Within DFT (r2SCAN), Mg3CdF8 in Cmmm (+3% biaxial strain in the (100) plane, other dimensions held) (remark: doubtful) is found to have a hole conductivity effective mass (directional harmonic mean) of 1.681 m_e. C18H10F3NO6S4 in P-1, #2 was studied in DFT (LDA) (remark: doubtful), where its hole conductivity effective mass (directional harmonic mean) equals 7.077 m_e. Within BEEF-vdW, Tl3NbO4 in I-42m is found to have a heat of formation of -1.65 eV/atom. Within hybrid DFT (HSE06), ZnTa2O6 (zinc tantalate) in P42/mnm, #136 ((100) in-plane biaxial strain of +1.5%) is found to have a calculated smallest direct gap of 4.396 eV and a median energy of optical excitations of 8.571 eV. As measured, unstrained ZnTa2O6 (Pbcn) has a band gap of 4.36 eV. Within DFT (r2SCAN), VTaS4 in P2/c is found to have a D(E) averaged from about 0.4 eV below to about 0.4 eV above EF of 0.622 states/eV per atom. Within DFT-PBEsol, Rb2ZnSnTe4 in I-42m, #121 (-0.5% uniaxial strain parallel to [001]) is found to have a hole conductivity effective mass (directional harmonic mean) of 0.650 m_e, an energy relative to the unstrained structure of 0.145 meV atom⁻¹ and an axial stress under uniaxial loading (tensile positive) of -0.228 GPa. Within vdW-DF3-opt2, HfGe2 in I4/mmm is found to have a D(E) averaged from about 0.2 eV below to about 0.2 eV above EF of 0.854 states/eV per atom, an average Fermi velocity of 4.584 10⁵ m/s and a ΔE (vs. Cmcm phase) of 232.9 meV atom⁻¹. Within DFT (LDA), Fe7Co2Al3 in Immm, #71 (Immm atomic arrangement with 67% mixed pairs) is found to have a net magnetization of 1.33 μ_B/atom.